{"formula": "wurtzite GaN", "sg": "P63mc", "case": "Fe(Ga)–Li(Ga) center, charge +1, spin 3, about Cs symmetry, nucleus: Ga with 4 N at 1.93 to 1.95 Å, 4.54 Å from the atom with the most spin, mean of 2 alike", "xc": "PBEsol on HSE06 geometries", "remark": "may be spin-contaminated; not a gapped ground state in this method; the isotropic part lacks core polarization", "isotropic ⁶⁹Ga hyperfine coupling a [MHz]": -12.1, "axial ⁶⁹Ga hyperfine coupling b (A∥ = a + 2b) [MHz]": 0.45}
{"formula": "beta-Ga2O3", "sg": "C2/m", "case": "Ca on Ga's site next to interstitial H, charge +1, spin 1/2, on the Ga site with 6 O at a mean 2.00 Å, about C1 symmetry, nucleus: Ga with 4 O at 1.80 to 1.90 Å, 1.9 Å from the atom with the most spin", "xc": "r2SCAN on HSE06 geometries", "remark": "the isotropic part lacks core polarization; in a test radical the isotropic part was over 25% off the all-electron value", "isotropic ⁶⁹Ga hyperfine coupling a [MHz]": -72.9, "axial ⁶⁹Ga hyperfine coupling b (A∥ = a + 2b) [MHz]": 1.60}
{"formula": "rutile TiO2", "sg": "P42/mnm", "case": "Ga on Ti's site next to Ga on Ti's site, charge -1, spin 1/2, about C2 symmetry, nucleus: Ga with 6 O at 1.93 to 2.04 Å, part of the defect, 2.04 Å from the atom with the most spin, mean of 2 alike", "xc": "hybrid DFT (HSE06)", "remark": "this charge is never the stable one; the isotropic part lacks core polarization", "isotropic ⁶⁹Ga hyperfine coupling a [MHz]": -53.7, "axial ⁶⁹Ga hyperfine coupling b (A∥ = a + 2b) [MHz]": -0.75}
{"formula": "α-Al2O3", "case": "Ga(Al)–Cu(i) center, charge +2, spin 1/2, about C1 symmetry, nucleus: Ga with 6 O at 1.86 to 2.17 Å, part of the defect, 3.76 Å from the atom with the most spin", "xc": "DD-PBE0 on HSE06 geometries", "remark": "the isotropic part lacks core polarization", "isotropic ⁶⁹Ga hyperfine coupling a [MHz]": 4.75, "axial ⁶⁹Ga hyperfine coupling b (A∥ = a + 2b) [MHz]": 1.18}
{"formula": "4H-SiC", "case": "Cl(C)–Ga(Si) center, 4H polytype, charge +1, spin 1/2, on the hexagonal site of C and the hexagonal site of Si, about Cs symmetry, nucleus: Ga with 3 C at 1.93 Å and 1 Cl at 2.36 Å, part of the defect, 3.9 Å from the atom with the most spin", "xc": "DD-PBE0 on HSE06 geometries", "remark": "rough, as it's sensitive to the k-mesh; the isotropic part lacks core polarization", "isotropic ⁶⁹Ga hyperfine coupling a [MHz]": 5.70, "axial ⁶⁹Ga hyperfine coupling b (A∥ = a + 2b) [MHz]": 0.13}
{"formula": "ZnGaInO4", "sg": "P2/m", "case": "Li(Zn)–Zn(Ga) center, Ga and Zn ordered in rows, charge +1, spin 3/2, about C1 symmetry, nucleus: Ga with 5 O at 1.87 to 2.14 Å, 1.91 Å from the atom with the most spin", "xc": "r2SCAN on HSE06 geometries", "remark": "the isotropic part lacks core polarization; in a test radical the isotropic part was over 25% off the all-electron value", "isotropic ⁶⁹Ga hyperfine coupling a [MHz]": -26.9, "axial ⁶⁹Ga hyperfine coupling b (A∥ = a + 2b) [MHz]": -0.46}
{"formula": "zinc-blende GaAs", "sg": "F-43m", "case": "Be on Ga's site next to a vacancy of As, charge +1, spin 1/2, about Cs symmetry, nucleus: Ga with 4 As at 2.45 to 2.47 Å, 4.04 Å from the atom with the most spin", "xc": "PBEsol on HSE06 geometries", "remark": "this charge is never the stable one; the isotropic part lacks core polarization", "isotropic ⁶⁹Ga hyperfine coupling a [MHz]": 56.6, "axial ⁶⁹Ga hyperfine coupling b (A∥ = a + 2b) [MHz]": 4.07}
{"formula": "periclase (MgO)", "case": "Ga(Mg)–N(O) center, charge -1, spin 1/2, about C4v symmetry, nucleus: Ga with 1 N at 1.90 Å and 4 O at 2.22 Å, part of the defect and with the most spin", "xc": "r2SCAN on HSE06 geometries", "remark": "this charge is never the stable one; the isotropic part lacks core polarization; in a test radical the isotropic part was over 25% off the all-electron value", "isotropic ⁶⁹Ga hyperfine coupling a [MHz]": 6114, "axial ⁶⁹Ga hyperfine coupling b (A∥ = a + 2b) [MHz]": 50.1}